DFT results

HSE06 gives nitrogen substituting for oxygen (NO) in cristobalite-type BPO4 a (+1/0) charge transition level above the VBM of 1.53 eV, a (+1/0) charge transition level below the CBM of 7.98 eV, a (0/−1) charge transition level above the VBM of 3.89 eV and a (0/−1) charge transition level below the CBM of 5.62 eV.

r²SCAN+U predicts that a neutral Mg vacancy in Mg2VO4 (space group I41/amd) (Mg-rich) has a formation enthalpy of 4.00 eV.

r2SCAN predicts that the (001) facet of Ba2CaWO6 (space group I4/m, #87) (terminated by half a layer of Ba, with O beneath) has a surface energy σ of 1.14 J m-2.

r2SCAN gives the (101) facet of Sr2CuFeO3S (space group P4/nmm, #129) (O-terminated, with Fe beneath, from the bulk band edges) an electron affinity of 2.93 eV.

r²SCAN with HSE06 band edges predicts that sulfur substituting for oxygen (SO) in delafossite AgRhO2 (at the defect's most favorable μ limit) has an energy of defect formation with the Fermi level at the gap centre of 2.16 eV.

r²SCAN+rVV10 predicts that the (01-1) facet of Te2O3F2 (space group P-1, #2) (O-terminated, with TeF beneath) has an azimuthally averaged tensile surface stress of 0.5 N/m.

HSE06 predicts that vanadium substituting for zinc in CdZn2Te3 (space group Cc, #9) (site 4a: 0.0 0.25 0.5) has a (+1/0) charge transition level above the VBM of 0.59 eV and a (+1/0) charge transition level below the CBM of 1.43 eV.

r2SCAN gives the (010) surface of V2WO8 (space group Cm) (ending in V2WO8 over V2WO8) a surface energy σ of 0.80 J m-2.

HSE06 gives the (110) facet of NdP3O9 (space group C222_1, #20) (NdO-terminated, with 2 O beneath, from the bulk band edges) (remark: 4f levels left out) a valence band maximum below the vacuum level of 7.77 eV.

r²SCAN with HSE06 band edges predicts that a hydrogen interstitial (H_{i}) in Ag3P11 (space group Cm, #8) has a (+1/−1) charge transition level above the VBM of 0.72 eV and a (+1/−1) charge transition level below the CBM of 0.72 eV.

r2SCAN predicts that the (001) facet of LiBa3Ru2O9 (space group Cmcm, #63) (Li-terminated, with BaO3 beneath and, on the other side, BaO3-terminated, with Ru beneath) has a surface energy γ̄ (mean of top and bottom surfaces) of 0.59 J m-2 and a mean surface stress (f_xx + f_yy)/2 (tension positive) of 0.1 N/m.

HSE06 gives the (001) facet of PbZrO3 (space group I4/mcm, #140) (PbO-terminated, with ZrO2 beneath, from the bulk band edges) an electron affinity of 2.87 eV.

r2SCAN predicts that the (112) facet of CaSi(PO4)2 (space group C2/m, #12) (O-terminated, with O and P beneath) has a calculated surface band gap of 4.78 eV.

r2SCAN gives the (10-11) surface of Ru7B3 (space group P63mc) (ending in Ru over 3 Ru and, on the other side, ending in B over 4 Ru) a surface energy γ̄ (mean of top and bottom surfaces) of 2.93 J m-2 and a mean surface stress (f_xx + f_yy)/2 (tension positive) of 2.7 N/m.

r2SCAN gives the (100) facet of Li4P2O8·4H2O (space group P2_1/c, #14) (H-terminated, with LiO beneath) a surface energy σ of 0.29 J m-2.

r2SCAN predicts that interstitial H next to interstitial N in diamond cubic Si (space group Fd-3m) has a complex binding energy (positive means attraction) for H_{i}^+1 + N_{i}^-1 -> (H_{i}–N_{i})^0 of 2.53 eV.